formula & case & method & remark & activation barrier for diffusion [eV] \\
\hline
single F atom inserted into amorphous W$_{4}$N & mean over cells, without zero-point energy & RPBE on rescaled r2SCAN geometries & not checked against measurements; a most stable site has a host atom moved to another place, and a lower one may have been missed; an unconverged hop may be higher; the glass itself settled at a site, which makes this unsure; a cell of the glass isn't fully settled; the settled glass's own saddles weren't calculated, which makes the barrier unsure; for H in metallic glasses such barriers are mostly above the measured ones; a learned potential made the glass & 2.35 \\
single O atom inserted into amorphous W$_{2}$N & in one cell, at the highest saddle of the easiest endless path, with nearby atoms W 1.96, W 2.03, W 2.05 Å away, without zero-point energy & r2SCAN meta-GGA & not checked against measurements; a cell of the glass isn't fully settled; the settled glass's own saddles weren't calculated, which makes the barrier unsure; a most stable site has a host atom moved to another place, and a lower one may have been missed; one hop may have a higher saddle; for H in metallic glasses such barriers are mostly above the measured ones; a learned potential made the glass & 2.07 \\